Calculated properties

compound; symmetry; case; method; remark; ΔE_sub [eV]
ordered Mg0.2Cd0.4Hg0.4S; I-4m2, tetragonal; Sb incorporated on the Mg sublattice (Sb_Mg), 1 in 5; DFT-LDA; doubtful: it includes the strain energy of another functional's geometry; 4.32
Ta4FeP; P4/mcc, tetragonal; Zn incorporated on the Fe sublattice (Zn_Fe), 1 in 4; HSE06 hybrid DFT; -; -0.53
Cu3NiTe4; P-43m, cubic; P incorporated on the Te sublattice (P_Te), 1 in 16; r2SCAN+SOC; doubtful: it includes the strain energy of another functional's geometry; 0.36
PdSn5; Fmmm, orthorhombic; Co incorporated on the Pd sublattice (Co_Pd), 1 in 4; DFT-LDA; doubtful: it includes the strain energy of another functional's geometry; 1.07